DFT results

r²SCANh predicts that Cu₄ScAl₃(SO₄)₈ (C2/m, monoclinic) has a total magnetic moment per atom of 0.00 μB per atom.
r2SCAN predicts that the Fe₂Co (103) surface (I4/mmm, tetragonal) has an E_surf of 2.68 J m⁻².
r2SCAN predicts that Ag₂BeSiS₄ (I4̄, tetragonal) has a calculated density of 4.14 g cm⁻³, a decomposition energy ΔE_d (compound minus competing phases) of -3 meV per atom and a cohesive energy per atom of 3.91 eV atom⁻¹.
r²SCAN+rVV10 gives GdYPt (Pnma, orthorhombic) a highest magnetic moment on any atom of 7.16 Bohr magnetons, a volume magnetization μ_0M of 0.00 T, a magnitude of the spin polarisation P at the Fermi energy of 0.00 % and an energy of the lowest non-ferromagnetic order relative to the ferromagnetic state of -10 meV per magnetic atom.
r²SCAN+rVV10 gives Tl₂ZrTe₃ (P2₁/m, monoclinic) a cell volume per atom of 33.0 A^3/atom.
r2SCAN predicts that Ge₅Se₆ (C2/m, monoclinic) has a total magnetic moment per atom of 0.00 μB per atom.
r²SCAN+U gives Ba₅Y₈Mn₄O₂₁ (I4/m, tetragonal) (gap: HSE06, wavelength: 589, thickness: 500) a calculated Kane parameter E_p for the transition across the lowest direct bandgap of 0.00 eV.
r²SCAN+U predicts that the wolframite-type nickel(II) tungstate (120) surface has an E_surf of 1.03 J m⁻².
HSE06 gives Bi₁₆SnO₁₉(SO₃)₇ (P1, triclinic) a total magnetic moment per atom of 0.00 μB per atom.
HSE06 predicts that zirconium diphosphate (ZrP₂O₇) (Pnnm, orthorhombic) has a calculated bandgap of 6.08 eV.
r2SCAN gives Ti₃ReTc₂ (P4/mmm, tetragonal) a bulk elastic modulus of 225 GPa.
r2SCAN predicts that the Pd₃Te₂ (130) surface (Cmcm, orthorhombic) has an E_surf of 0.53 J m⁻².
r2SCAN gives the La₃YO₆ (111) surface (Ia3̄, cubic) a semi-local DFT electron affinity (EA) of 1.77 eV and an ionisation potential from a semi-local functional of 5.27 eV.
r²SCAN+rVV10 gives SrBi₂Te₄ (R3̄m, rhombohedral) a shear modulus μ of 19 GPa and an E of 46 GPa.
r²SCAN+rVV10 gives Bi2SeS2 (Pnma) a cell volume per atom of 26.7 A^3/atom.
HSE06 without dispersion (on r²SCAN+rVV10's structures) predicts that 1T-vanadium(IV) selenide (scheme: MBD-FI, parts: layers) has an exfoliation energy per unit area from dispersion-uncorrected HSE06 of -3.1 meV/Å^2.
r²SCAN+D4 predicts that Bi₄Se₃ (R3̄m, rhombohedral) has a formation energy per atom of -0.30 eV atom⁻¹.
r2SCAN gives Fe3GaB (C2/m) a cell volume per atom of 11.0 A^3/atom.
r2SCAN gives the VNi₁₅Al₄ (115) surface (P4/mmm, tetragonal) an E_ads of H₂O (r2SCAN) of -0.81 eV, an E_ads of NH₃ (r2SCAN) of -1.13 eV and an adsorption energy of H₂O relative to that of NH₃ at the r²SCAN level of 0.319 eV.
r²SCAN+rVV10 predicts that SiAsN₃ (P2₁, monoclinic) has a total magnetic moment per atom of 0.00 μB per atom.
PBEsol gives Sc₃Si₅ (P6̄2m, hexagonal) a calculated density of 3.51 g cm⁻³, a decomposition energy ΔE_d (compound minus competing phases) of -22 meV per atom and an electronic density of states at the Fermi level N(E_F) of 0.43 per eV per atom.
r2SCAN predicts that Co₃AlSi₅ (C2/c, monoclinic) has a calculated density of 4.94 g cm⁻³, a decomposition energy ΔE_d (compound minus competing phases) of 32 meV per atom, a cohesive energy per atom of 4.95 eV atom⁻¹ and an electronic density of states at the Fermi level N(E_F) of 0.43 per eV per atom.
r2SCAN predicts that Ac₂Sn₃ (P1̄, triclinic) has a calculated bandgap of 0.00 eV.
RPBE predicts that the Ac₃Mg₂Au₃In (001) surface (Amm2, orthorhombic) has a H adsorption energy (RPBE) of -0.19 eV, a RPBE-calculated adsorption energy E_ads for CO of -0.97 eV and a DFT-RPBE adsorption energy of atomic hydrogen minus that of CO of 0.78 eV.